DFT results

Within revPBE, Co (No. 225) is found to have a net magnetization of 1.63 μ_B/atom. Experiment gives Co (Fm-3m) a saturation moment per atom of 1.7 μB (fcc, bulk phase value). a (11-20)-oriented CuMnSe₂ surface (No. 166) (d_slab = 3.7 Å) was studied in DFT-PBE, where its net magnetization equals 1.00 μ_B/atom. Sn₂FeTaO₆ (No. 225) was studied in DFT-r2SCAN (remark: not the ground state), where its net magnetization equals 0.50 μ_B/atom. Within DFT-PBE, a (111) film of La₂MnGa₆ (thickness: approx. 10 Å, indexing: ordered cell, substitution: Cd for outermost Ga) is found to have a net magnetization of 0.31 μ_B/atom.